With HSE06, we obtain for orthorhombic Dy3NS3 (No. 62) (remark: 4f levels left out) a calculated energy gap of 2.27 eV.
Calculations on monoclinic Na7Ga2P5 (sodium gallium phosphide) (No. 11) with HSE06 yield a calculated energy gap of 1.48 eV.
Calculations on reppiaite (Mn5V2O8(OH)4) with HSE06 yield a calculated energy gap of 2.96 eV.
Calculations on trigonal NiIr2 intermetallic (No. 164) with HSE06 yield a calculated energy gap of 0.00 eV.
With HSE06, we obtain for orthorhombic Ca8In2SiN4 (No. 72) a calculated energy gap of 0.44 eV.
With r2SCAN+rVV10, we obtain for triclinic C14H24N6Rb2 (No. 2) a calculated energy gap of 0.76 eV.
Calculations on Ag2FeTeO6 (R-3) with r2SCAN+U yield a calculated energy gap of 0.00 eV.
With GW (G₀W₀@r2SCAN), we obtain for TiSnO4 (Cm) a calculated energy gap of 3.98 eV.